[PET-MAD-S 1.6 (machine-learned potential)] InGaS2 (indium gallium sulfide) (Ima2, no. 46): bulk modulus K = 34 GPa
[WC] RbK2LaBr6 (rubidium potassium lanthanum bromide) (R3, no. 146), biaxial ε∥ = +1%, (0001) plane: calculated band-gap energy = 4.00 eV
[DFT (PBEsol)] La3CuAl3Ge2 (lanthanum copper aluminum germanide) (P-62m, no. 189): bulk modulus K = 76 GPa
[rVV10] KrCl2 (P42/mnm, no. 136) (remark: doubtful): electron effective mass m* = 0.96 m₀
[DFT (PBEsol)] CoAsTe (Pmn21, no. 31) (remark: doubtful: two programs disagree under PBEsol): enthalpy of formation = -0.31 eV per atom
[r2SCAN meta-GGA] MnRe3Ga4Si4 (manganese rhenium gallium silicide) (I4mm, no. 107): a = 4.469 Å, c lattice constant = 15.98 Å, D_calc = 10.46 g/cm^3, avg. NN distance rNN = 2.528 Å, minimum first-shell coordination distance d_min of Ga = 2.576 Å, longest Ga–neighbour distance in the first coordination sphere = 3.160 Å
[DFT (PBEsol)] Ti2TaC2 (titanium tantalum carbide) (C2/c, no. 15): volume = 12.2 Å³/atom
[RS-DDH+SOC] HfPt2S6 (hafnium platinum sulfide) (C2/m, no. 12): calculated direct band gap = 1.976 eV
[PET-MAD-S 1.6 (machine-learned potential)] Cd3Hg2S4Te (Imm2, no. 44), at 2 GPa: volume = 26.5 Å³/atom
[HSE06+D3(BJ)] Al4S4TeSe (Cm, no. 8), -4.5% biaxial strain in (100), no Poisson relaxation: calculated band-gap energy = 0.76 eV
[HSE06 hybrid DFT] LaY3In4S12 (lanthanum yttrium indium sulfide) (Pm, no. 6): calculated band-gap energy = 2.52 eV
[PET-OMat-S (machine-learned potential)] V2MoCr (F-43m): bulk modulus K = 213 GPa
[DFT (PBEsol)] Cs2AuI (cesium gold iodide) (Fm-3m, no. 225): harmonic mean of the directional hole effective masses = 1.003 m₀, Voigt–Reuss–Hill shear modulus = 7.17 GPa, VRH-averaged elastic modulus E = 18.26 GPa, C11 = 23.46 GPa, C12 = 8.36 GPa
[HSE06 hybrid DFT] CaBi2O6 (calcium bismuth oxide) (P-31m, no. 162), biaxial ε∥ = -0.5%, (0001) plane: calculated band-gap energy = 2.91 eV
[HSE06 hybrid DFT] ZrTi2AlB (P4/mmm): enthalpy of formation = -0.45 eV per atom
[r2SCAN meta-GGA] ZrTiW2N2 (zirconium titanium tungsten nitride) (Amm2, no. 38): a = 3.041 Å, lattice constant b = 7.014 Å, c lattice constant = 7.401 Å, D_calc = 11.25 g/cm^3, avg. NN distance rNN = 2.048 Å
[DFT (PBEsol)] La6IrO12 (lanthanum iridium oxide) (R-3, no. 148), under uniaxial strain of +1.6% in the [0001] direction: lowest zone-center optical phonon frequency (negative if imaginary) = 84.23 cm^-1
[PET-MAD-S 1.6 (machine-learned potential)] LiMgPtAs (lithium magnesium platinum arsenide) (F-43m, no. 216) (remark: without LO-TO splitting): highest optical phonon frequency at Γ = 340 cm^-1
[DFT (PBEsol)] P2Se5 (Fdd2, no. 43), same cell size and shape as As2Se5: calculated band-gap energy = 1.93 eV
[r2SCAN+rVV10] SnO (tin oxide) (Pmn21, no. 31), biaxial ε∥ = +2%, (001) plane (remark: without LO-TO splitting): highest optical phonon frequency at Γ = 520 cm^-1
[r2SCAN meta-GGA] MgLaCuGa (F-43m): dimensionless electron–phonon coupling λel-ph = 0.632, conduction-electron mean free path at room temperature = 5.329 nm
[r2SCAN+D3(BJ)-ATM] FrCsTiCl6 (francium cesium titanium chloride) (F-43m, no. 216): volume = 30.5 Å³/atom
[HSE06 hybrid DFT] BeZn2PbTe4 (beryllium zinc lead telluride) (P-42m, no. 111): calculated band-gap energy = 0.52 eV
[DFT (PBEsol)] RbAuSeSO8 (P1, no. 1): bulk modulus K = 13 GPa
[PBEsol+DMFT] NiPtGeO6 (Cm): largest persistent d-electron local moment in the paramagnet = 0.000 μ_B, max. instantaneous d moment = 1.202 μ_B
[SevenNet-0+D3(BJ) (machine-learned potential)] Mg2Si (Fm-3m), +2% biaxial strain in the (111) plane: lowest zone-center optical phonon frequency (negative if imaginary) = 212.4 cm^-1
[DFT (PBEsol)] AcGaF6 (actinium gallium fluoride) (R-3m, no. 166), at 16 GPa: calculated band-gap energy = 6.79 eV
[DFT (PBEsol)] Ni5SiAs (P4/mmm, no. 123) (remark: without LO-TO splitting): highest optical phonon frequency at Γ = 328 cm^-1
[MACE-MPA-0 (machine-learned potential)] Sr2Cu2MgO2S2 (I4/mmm, no. 139): Voigt–Reuss–Hill shear modulus = 46.73 GPa, VRH-averaged elastic modulus E = 116.4 GPa, C11 = 164.9 GPa, C12 = 60.99 GPa, C13 = 40.26 GPa, C33 = 101.0 GPa
[PET-OMat-S (machine-learned potential)] AgPtNiZn (I-4m2): volume = 14.5 Å³/atom
[rigid-ion Morse (force field)] Ba2SrTi3O9 (barium strontium titanium oxide) (P3m1, no. 156) (remark: doubtful; without LO-TO splitting): highest optical phonon frequency at Γ = 760 cm^-1
[r2SCAN meta-GGA] HfV2MoO6 (hafnium vanadium molybdenum oxide) (R3, no. 146) (remark: doubtful): largest atomic spin magnetic moment = 2.003 μ_B